Computed values

HSE06 predicts that a copper substitutional on tin (Cu_Sn) in monoclinic Ge3SeSnTe3 (No. 6) (1 in 4) has a computed maximum gap around the Fermi energy of 0.621 eV and a computed highest occupied to lowest unoccupied eigenvalue gap of 0.000 eV.
PET-OMat-S (machine-learned potential) predicts that the orthorhombic CdF4Ni(100) surface (No. 65) (10.4 Å film) has a surface energy per unit area of 0.61 J/m².
optB88-vdW predicts that monoclinic As5BiY6 (No. 12) (remark: doubtful: it includes the strain energy of another functional's geometry) has a formation enthalpy of -1.51 eV per atom.
LC-ωPBE gives a tin substitutional on phosphorus (Sn_P) in monoclinic BaO8P2Th (No. 15) (1 in 8) a computed highest occupied to lowest unoccupied eigenvalue gap of 8.271 eV, a net magnetic moment of the simulation cell (spin only) of 1 μ_B and a largest single-site spin moment (m_max) of 0.736 μ_B.
PET-OMat-S (machine-learned potential) predicts that hexagonal MoPt5 (No. 189) has a G_H of 61.95 GPa, a Young's modulus E in the Hill approximation of 171.8 GPa, an elastic stiffness constant C11 of 357.0 GPa, an elastic stiffness constant C12 of 214.7 GPa, an elastic stiffness constant C13 of 186.6 GPa and an elastic stiffness constant C33 of 382.8 GPa.
TPSS gives a titanium substitutional on indium (Ti_In) in a sheet of InSbSe3 (1 in 4) (remark: doubtful: the moment doesn't fit the electron count, so bands are partly filled on this k-mesh) a computed highest occupied to lowest unoccupied eigenvalue gap of 0.000 eV.
HSE06 predicts that the tetragonal BeNaP(100) surface (No. 129) (11.2 Å film) has a surface energy per unit area of 0.59 J/m².
MACE-MPA-0 (machine-learned potential) gives tetragonal Al5Rh4Ta (No. 123) a bulk modulus B of 200 GPa.
optPBE-vdW predicts that a 2D sheet of orthorhombic Br3Pu (No. 63) (1 layer) (remark: doubtful) has a density of states within about 0.2 eV of the Fermi energy of 1.662 states/eV per atom and a spin polarization near E_F of 100 %.
HSE06 predicts that orthorhombic AuCu2La (No. 63) has a volume of 20.6 Å³/atom.
HSE06 gives the rhombohedral PSr2(11-20) surface (No. 166) (11.1 Å film) a workfunction of 2.53 eV.
r²SCAN gives a silicon substitutional on arsenic (Si_As) in rhombohedral AsO3Sc (No. 160) (1 in 7) a unit-cell parameter a of 5.755 Å, a unit-cell parameter c of 7.663 Å, an average distance from the dopant site to its 3 nearest neighbors of 1.660 Å and a lattice volume change on a per-atom basis of 0.225 %.
optB88-vdW predicts that a sulfur substitutional on nitrogen (S_N) (next to 1 Nb, 1 Ta and 4 Ti) in tetragonal N4NbTaTi2 (No. 139) (1 in 20) has a density of states within about 0.4 eV of the Fermi energy of 0.436 states/eV per atom.
TM predicts that the tetragonal MnScSi(100) surface (No. 129) (9.4 Å film) has a workfunction of 4.02 eV.
HSE06 gives trigonal C2Ge2Nb3Ti (No. 156) (remark: doubtful: it includes the strain energy of another functional's geometry) a formation enthalpy of -0.72 eV per atom.
r²SCAN+D3(BJ) predicts that IrIn2O6 (Pnnm) has a volume of 13.0 Å³/atom.
r²SCAN gives Bi substituting for Cr in TaCr2 (Fd-3m) (1 in 16) a density of states within about 0.4 eV of the Fermi energy of 0.859 states/eV per atom.
HISS predicts that Tl4Cr2F2ICl5 (C2/m) has a magnetic moment per atom of 0.57 μ_B/atom.
HSE06 gives a lead substitutional on tin (Pb_Sn) in monoclinic As3Be2PSn2 (No. 5) (6.25% Pb) a unit-cell parameter a of 12.46 Å, a length of lattice vector b of 5.554 Å, a unit-cell parameter c of 5.553 Å, an average distance from the dopant site to its 4 nearest neighbors of 2.655 Å and a lattice volume change on a per-atom basis of 0.274 %.
rev-vdW-DF2 predicts that Zr2SO3I4 (P1) (remark: doubtful: it relaxed to a cell whose proportions differ from the given one's by over 8%) has an energy relative to the composition-weighted average of ZrS2I2 and ZrO2I2 in their P-1 forms of -34.74 meV per atom.
r²SCAN predicts that the monoclinic Hf2N6ScZr3(010) surface (No. 12) (4.8 Å film) has a workfunction of 3.29 eV.
optB88-vdW gives a molybdenum substitutional on vanadium (Mo_V) in tetragonal Ru2SiV (No. 123) (1 in 8) (remark: doubtful: it includes the strain energy of another functional's geometry) a substitution energy of 1.81 eV.
PET-OMat-S (machine-learned potential) predicts that orthorhombic Al2Cu7Pd2Sn (No. 44) has a G_H of 34.03 GPa, a Young's modulus E in the Hill approximation of 93.79 GPa, a highest phonon frequency at q = 0 for the cell used in the calculation of 266.9 cm⁻¹, an energy relative to the composition-weighted average of Pd2Cu7Sn3 and Pd2Cu7Al3 in their Imm2 forms of 5.060 meV per atom, a Poisson's ratio (Voigt–Reuss–Hill average) of 0.378 and a v_L (polycrystal) of 4.537 km s⁻¹.
PBEsol predicts that rhombohedral Al5CuTi (No. 160) has a density of states within about 0.4 eV of the Fermi energy of 0.576 states/eV per atom.
PBE0 predicts that a neutral P vacancy (site 4 of 6) in Ga7AlP8 (Pm) (32-atom cell) has a computed maximum gap around the Fermi energy of 1.104 eV, a computed highest occupied to lowest unoccupied eigenvalue gap of 1.060 eV, a net magnetic moment of the simulation cell (spin only) of 1 μ_B and a largest single-site spin moment (m_max) of 0.165 μ_B.
HSE06 gives the tetragonal CoFeMn2(100) surface (No. 119) (3.5 Å film) a computed electronic band gap of 0.00 eV.
r²SCAN-L predicts that a neutral missing lithium atom (V_Li) in cubic Li3Nb4O12Sr (No. 204) (40-atom cell) has a density of states within about 0.4 eV of the Fermi energy of 0.120 states/eV per atom.
DD-r²SCANH predicts that an oxygen substitutional on sulfur (O_S) (4-fold site) in hexagonal S2SnZn (No. 186) (25% O) has a computed maximum gap around the Fermi energy of 1.582 eV and a computed highest occupied to lowest unoccupied eigenvalue gap of 1.582 eV.
v2-sregTM gives neutral hydrogen at an interstitial site (H_i) in rhombohedral Hf6O (No. 148) (28-atom cell) a density of states within about 0.4 eV of the Fermi energy of 0.592 states/eV per atom.
mBEEF gives tetragonal O6PbSnTi2 (No. 107) (remark: doubtful: it relaxed to a cell whose proportions differ from the given one's by over 8%) a volume of 14.0 Å³/atom.
Experimentally, undoped P2SnZn (I-42d) has a band gap of 1.66 eV. HSE06 predicts that a tellurium substitutional on zinc (Te_Zn) in ordered chalcopyrite P2SnZn (25% Te) has a computed maximum gap around the Fermi energy of 0.740 eV and a computed highest occupied to lowest unoccupied eigenvalue gap of 0.740 eV.
r²SCAN+D3(BJ) predicts that a sheet of SbS2 (C2/m) (1 layer) has an ionization potential of 5.00 eV.